compound  symmetry  functional  density of electronic states g(E) within roughly 0.2 eV on either side of the Fermi level [states/eV per atom]
Hf4IrNi3 intermetallic  R-3m, no. 166  HSE06  0.719